Computed values

We ran r2SCAN ΔSCF on r2SCAN+rVV10 geometries on a Ti atom (in C6H18N3Ti; bonded to 3 N, and to 2 Mo of the surface) of the adsorbed product of the step Ti(NMe2)4 → Ti(NMe2)3* + NMe2* on pristine Mo(110) (coverage 0.89 per nm²) (remark: its lab check passed, but had no case like this; its calibration, in a metal, may not carry over; the product may have lower forms; less sure for a transition metal in a compound) and found that its E$_{B}$(Ti 2p3/2) (E$_{F}$ = 0, calibrated to one experimental line) is 454.41 eV.
When an In atom (bonded to 5 O; 3.99 Å from the defect) at an O vacancy holding one H (charge +1; as H on metal; the missing O was bonded to 3 In; nearest metals In at 1.9 Å, In at 2.0 Å, In at 2.9 Å, In at 3.6 Å and In at 3.7 Å) in In$_{2}$O$_{3}$ (amorphous) is calculated with HSE06 on r2SCAN geometries (remark: such values missed their lab check, which had only other elements; a learned potential made the glass), the ¹¹⁵In NQCC (C_Q) is 246 MHz.
We ran r2SCAN-D4//ωB97X-D3(BJ) on the gas-phase dissociative ionization e⁻ + MgCl(OtBu) → Mg(OtBu) + Cl⁺ + 2 e⁻ (remark: not checked against measurements) and found that its thermodynamic threshold (T = 0 K) is 17.75 eV.
We ran ωB97X-D3(BJ) on the transition state of the gas-phase reaction CH3CH2SH + Si(OCH3)(OSiH3)3 → CH3OH + Si(OSiH3)3(SCH2CH3) (singlet path; second reactant: a molecular model of a methoxy group; surface modeled: silica) and found that its r(Si–S) for the bond being formed is 2.46 Å and its forming-bond Si-S Mayer BO is 0.69.
We ran DFT-r2SCAN on Al interstitial in a-Na$_{2}$Si$_{2}$O$_{5}$ (charge +3, Fermi level at mid-gap, mean over cells' lowest sites) (remark: not checked against measurements; a learned potential made the glass) and found that its formation energy with μ_Al = E(bulk Al) is -3.51 eV and its formation energy with μ_Al set to the energy of an isolated Al atom is -7.10 eV.
We ran rev-vdW-DF2 on the reaction RuH2(PF3)2* → RuH2(PF3)* + PF3* on Ru(0001) (remark: this method puts whole depositions too far uphill; a ligand is bound by another atom than usual) and found that its ΔE$_{r}$ (each adsorbed species calculated separately) is -0.01 eV.
When gaseous Mn(OH) (name: hydroxomanganese) is calculated with ωB97M-V without VV10//ωB97X-D3(BJ) (remark: not checked against measurements), the mean static electronic polarizability volume α′ is 8.00 Å3.
When the gas-phase reaction WF6 + Si(CH3)(OSiH3)3 → W(CH3)F5 + SiF(OSiH3)3 (second reactant: a molecular model of a methyl; surface modeled: a low-k organosilicate) is calculated with r2SCAN-D4//ωB97X-D3(BJ) (remark: not checked against measurements), the ΔH$_{rxn}$ at 298 K is 33.6 kJ mol⁻¹.
When orthorhombic Pt$_{3}$Ge$_{2}$ (Cmcm) (r2SCAN structure, axes a < c < b) is calculated with r2SCAN + Boltzmann transport with a constant mean free path (remark: this method missed its lab check), the effective carrier density derived from the magnitude of the averaged Hall coefficient at 295 K is 15.3 ×10²² cm⁻³ and the Hall mobility per nm of mean free path at 295 K is 0.314 cm²/(V s).
We ran HSE06 on r2SCAN+rVV10 geometries on La,Ti-codoped polar orthorhombic (Pca2_1) HfO$_{2}$ with La on 12.5% and Ti on 6.25% of the cation sites and compensating vacancies on 3.12% of the O sites (stress-free, one quasi-random Hf26La4Ti2O62 cell) (remark: not checked against measurements; the polar phase is strongly distorted) and found that its theoretical band gap (counting any defect levels) is 4.58 eV.
We ran DFT-r2SCAN on an O atom (bonded to 1 In and 3 Zn; 3.10 Å from the defect) at an O vacancy (charge +2; the missing O was bonded to 1 In, 1 Ga and 2 Zn; nearest metals Ga at 1.9 Å, In at 2.4 Å, Zn at 2.4 Å, Zn at 2.9 Å and Zn at 3.0 Å) in amorphous In-Ga-Zn-O (In:Ga:Zn = 3:1:2) (remark: such values missed their lab check; a learned potential made the glass; includes a lasting rearrangement of the glass) and found that its ¹⁷O NMR quadrupolar coupling parameter C_Q is -3.47 MHz and its electric field gradient asymmetry parameter is 0.83.
When an O atom (bonded to 3 In and 1 Ga; to 3 In without the defect; 2.75 Å from the defect) at an O vacancy holding one H (charge -1; as H on metal; the missing O was bonded to 2 In and 1 Ga; nearest metals Ga at 2.1 Å, Ga at 2.3 Å, In at 2.6 Å, In at 2.8 Å and In at 3.5 Å) in InGaZnO$_{4}$ (amorphous) is calculated with HSE06 on r2SCAN geometries (remark: such values missed their lab check; a learned potential made the glass; it may ionize in a larger cell; metals trap two of the electrons, and in HSE06 such forms are almost never as stable as charge +1), the ¹⁷O NMR quadrupolar coupling parameter C_Q is 1.05 MHz.
We ran r2SCAN-D4//ωB97X-D3(BJ) on the gas-phase reaction HfCp2Cl2 + Si(NH2)3 → HfCp2Cl + SiCl(NH2)3 (second reactant: a molecular model of a K centre, which is a threefold Si with an unpaired electron; surface modeled: silicon nitride) (remark: not checked against measurements; a far lower saddle may exist; strong spin-orbit coupling is left out) and found that its Δ‡H at 298 K (doublet PES, referenced to separated reactants) is -1.4 kJ mol⁻¹.
We ran DFT-r2SCAN on an In atom (bonded to 6 O at 2.08 to 2.30 Å) in amorphous In-Zn oxide (In:Zn = 1:1) (defect-free, quenched sample 3) (remark: such values missed their lab check, which had only other elements; a learned potential made the glass) and found that its ¹¹⁵In NQCC (C_Q) is -190 MHz and its electric field gradient asymmetry parameter is 0.24.
We ran r2SCAN+rVV10 on hydroxylated rutile SnO2(110), with 4.7 terminal OH and 4.7 bridging OH per nm², after adsorbing 0.8 HF per nm² (1.29 nm² cell) (remark: sensitive to the slab's thickness) and found that its vacuum potential energy step change from the unmodified surface, relative to the deep-slab potential is 0.09 eV.
We ran r2SCAN+rVV10 on the P21/c monoclinic phase of ZrO$_{2}$ with Ge dopants occupying 25% of cation sites (stress-free, one quasi-random Zr24Ge8O64 cell) (remark: not checked against measurements; the monoclinic phase is strongly distorted) and found that its short lattice constant of the pseudocubic cell is 5.011 Å, its median of the three pseudocubic lattice parameters is 5.030 Å and its maximum pseudocubic lattice parameter is 5.375 Å.
We ran ωB97M(2)//PBE0-D3(BJ) on the gas-phase reaction AlCl2(NMe2) → AlHCl2 + MeN=CH2 (remark: not checked against measurements) and found that its enthalpy of reaction at 298 K is 184.4 kJ mol⁻¹.
When an S atom (bonded to H and C, and to Ir of the surface) of intact adsorbed EtSH on pristine Ir(111) (coverage 0.98 per nm²) is calculated with r2SCAN on r2SCAN+rVV10 geometries, the ground-state partial charge on S from Bader analysis is 0.13 e, the atoms-in-molecules (AIM) charge on S with the core vacancy present and its charge counted is -0.08 e and the Bader electrons gained by the adsorbate upon core-hole creation (overestimates the charge transfer) is 0.67.
When the RuBr$_{3}$ + Cl channel of gas-phase RuClBr$_{3}$ dissociation is calculated with CCSD(T)//ωB97X-D3(BJ) (remark: not checked against measurements; some of this molecule's thresholds have a large triples correction), the BDE at 0 K is 2.50 eV.
We ran r2SCAN+rVV10 on the etch step (*Ge)(*Si)SiCl2 + HCl(g) → (*Ge)SiCl3 + *SiH (HCl breaking the Si-Si back bond; once the site has reacted with 1 Cl2) on Si$_{0.5}$Ge$_{0.5}$(100) 2×1 with a single Cl bonded to each dimer atom (1.22 nm² cell) (remark: this method missed its lab check on barriers; includes the strain of a crowded layer; one random arrangement of the alloy) and found that its activation energy E$_{a}$, referenced to the adsorbed state is 1.62 eV, its E$_{TS}$ − E$_{separated}$ reactants is 1.45 eV, its transition-state energy relative to the final state, E$_{TS}$ − E$_{FS}$ is 2.58 eV and its overall barrier height, max(E$_{j}$ − E$_{i}$) for state j after state i is 1.62 eV.
When bis(acetylacetonato)dioxomolybdenum adsorbed on bare W(110) surface (1.48 nm² cell) is calculated with transition-state theory on optB88-vdW//r2SCAN+rVV10 (remark: not checked against measurements; the adsorbed molecule has a nearly broken bond), the molecular desorption activation energy from the local Arrhenius slope at 250 °C is 5.27 eV, the log10 of the molecular desorption rate constant in s⁻¹ at 150 °C is -41.0, the log10 of the molecular desorption rate constant in s⁻¹ at 250 °C is -28.9, the log10 of the molecular desorption rate constant in s⁻¹ at 350 °C is -20.8 and the log10 of the molecular desorption rate constant in s⁻¹ at 450 °C is -15.0.
When an oxygen–aluminum defect pair (O$_{\mathrm{i}}$–Al$_{\mathrm{Si}}$) in Si (charge 0, spin 1/2, about Cs symmetry, nucleus: Si with 4 Si at 2.35 to 2.36 Å, 5.74 Å from the atom with the most spin) is calculated with DD-PBE0 on HSE06 geometries (remark: this charge is never the stable one; probably depends on the cell's size; sensitive to the k-mesh; the isotropic part lacks core polarization), the ²⁹Si isotropic hyperfine coupling constant is -7.17 MHz and the b(²⁹Si) (A∥ = a + 2b) is -1.97 MHz.
We ran DD-PBE0 on HSE06 geometries on a carbon–boron defect pair (C$_{\mathrm{i}}$–B$_{\mathrm{C}}$) in 4H-SiC (P6$_{3}$mc) (4H polytype, charge 0, spin 1/2, on the quasi-cubic site of C, about Cs symmetry, nucleus: Si with 3 C at 1.86 to 1.87 Å and 1 B at 1.87 Å, 2.88 Å from the atom with the most spin) (remark: this charge is never the stable one; the isotropic part lacks core polarization) and found that its ²⁹Si isotropic hyperfine coupling constant is -127 MHz and its b(²⁹Si) (A∥ = a + 2b) is -13.1 MHz.
We ran scalar-relativistic CCSD(T) on a neutral C atom interacting with a neutral Sn atom in vacuum (lowest electronic state found, relative to the separate atoms) (remark: not checked against measurements) and found that its interatomic potential at 1.6 Å is -0.414 eV and its interatomic potential at 1.8 Å is -2.435 eV.